Crystal & System & Theory & Remark & Result \\
\hline
Si & Ti in an interstitial position (Ti_{i}), charge +1, spin 3/2, about Td symmetry, nucleus: Ti with 10 Si at 2.47 to 2.77 Å, part of the defect and with the most spin & PBEsol on HSE06 geometries & transition-metal guests' couplings missed their lab check; the orbital term is left out, and may be large & axial ⁴⁷Ti hyperfine coupling b (A∥ = a + 2b) 0.00 MHz \\
free pair of neutral arsenic and rubidium atoms & energies in the center-of-mass system, collision at zero impact parameter, lowest state found & scalar-relativistic CCSD(T) & not checked against measurements & distance of closest approach (at 1000 eV) 0.616 Å; distance of closest approach (at 3000 eV) 0.4308 Å \\
Ir(CH2CHCH2)* → Ir* + CH2CHCH2* on the Ir(211) surface & - & rev-vdW-DF2 & this method missed its lab check & activation barrier from the adsorbed reactant 1.07 eV \\
pristine Cu(111) & reaction HfCpCl3 → Hf(C5H5)Cl2* + Cl* (HfCpCl3 = trichloro(cyclopentadienyl)hafnium) at a full inhibitor layer of acetylacetone (enol) (bound by Hacac → C5H7O2* + ½ H2; 2.7 per nm²), at a gas pressure of 10 Pa, in a 1.48 nm² simulation cell & transition-state theory on r²SCAN+rVV10 & not checked against measurements; a higher saddle may lie on the way; the inhibitors move aside, over an unknown barrier; with estimated vibrations & log10 of the prefactor of the reaction from the adsorbed state in s⁻¹ (250 °C) 13.1; log10 of the rate constant of the reaction from the adsorbed state in s⁻¹ (250 °C) 3.4 \\
unsupported (110) nanosheet comprising 6 cationic layers of t-HfO2 (P42/nmc) & hkl for a 3.6 × 3.6 × 5.2 Å cell, 1×2 in-plane cell, bare, symmetry enforced & one-shot HSE06 on r²SCAN+rVV10 orbitals and geometries & not checked against measurements & energy of the crystal that it was cut from relative to the bulk monoclinic (P21/c) phase 155.5 meV per cation \\
beta-Si3N4 & Pt in an interstitial position (Pt_{i}), charge +1, spin 1/2, about Ci symmetry, nucleus: Si with 4 N at 1.73 to 1.74 Å, 5.65 Å from the atom with the most spin, mean of 2 alike & hybrid DFT (HSE06) & the isotropic part lacks core polarization & principal ²⁹Si hyperfine value (smallest in size) -0.34 MHz; principal ²⁹Si hyperfine value (middle in size) -0.41 MHz; principal ²⁹Si hyperfine value (largest in size) -0.91 MHz \\
bare W(110) surface & C atom (in C6H13S; bonded to 2 H and 2 C; C-C 1.52 to 1.53 Å) of reacted HexSH (split into C6H13S (on W) and H (on W)), areal coverage of 0.88 per square nanometer & RPBE ΔSCF on r²SCAN+rVV10 geometries & its lab check passed, but had no case like this; other products may be lower & core-level C 1s binding energy (from the Fermi level, calibrated to one measured line) 285.19 eV \\
amorphous InGaZnO4 of low density (4.75 g/cm³) & O atom (bonded to 1 Ga and 2 Zn; 3.56 Å from the defect) at an O vacancy (charge +2; the missing O was bonded to 1 In and 3 Zn; nearest metals In at 2.0 Å, Zn at 2.0 Å, Zn at 2.3 Å, Zn at 3.1 Å and Zn at 3.2 Å) & HSE06 on r²SCAN geometries & such values missed their lab check; a learned potential made the glass & quadrupole coupling C_Q of ¹⁷O 4.82 MHz \\
(CH3)3CNH2/Ni(111) adsorption system & - & r²SCAN+rVV10//rev-vdW-DF2 & the same calculation in rev-vdW-DF2 missed its lab check on binding energies & harmonic free energy of adsorption at 10 Pa (200 °C) -0.04 eV; harmonic free energy of adsorption at 10 Pa (300 °C) 0.22 eV; harmonic free energy of adsorption at 10 Pa (400 °C) 0.48 eV \\
capture of a free electron by vapor-phase ZnH(NiPr2) with dissociation to ZnH⁻ + NiPr2 & - & PBE0-D3(BJ)//ωB97X-D3(BJ) & not checked against measurements & thermochemical threshold energy at 0 K 2.17 eV \\
BiCl2(H2O)6+ + Cl- = BiCl3(H2O)3 + 3 H2O (aqueous) & - & LC-ωPBE-D3(BJ)/SMD//B3LYP-D4 with no outer waters & the same calculation in ωB97M-V/SMD missed its lab check; the method's mean absolute error on like measurements is 8.8 log units & log10 of the binding constant at 25 °C 12.6 \\
amorphous In-Ga-Zn oxide (In:Ga:Zn = 1:3:6) & Zn atom (bonded to 4 O; 3.44 Å from the defect) at an O vacancy (charge 0; the missing O was bonded to 1 Ga and 3 Zn; nearest metals Ga at 1.6 Å, Zn at 1.6 Å, Zn at 1.9 Å, Zn at 2.5 Å and Zn at 3.3 Å) & LAK on r²SCAN geometries & such values missed their lab check; a learned potential made the glass & quadrupole coupling C_Q of ⁶⁷Zn 48.7 MHz \\